DFT results

crystal, space group, functional, static dielectric constant ε0
GaFeSbO6, "C2/c, No. 15", r2SCAN+U and HSE06, 29.1
Ga2I3, "P2_1/c, No. 14", r2SCAN and r2SCAN+rVV10, 22.7